CaSb2O4 (C2/m), 2D sheet, 2L by HISS => ionization potential 5.92 eV
CrIr3 (Pm-3m) by r²SCAN => energy of formation -0.25 eV per atom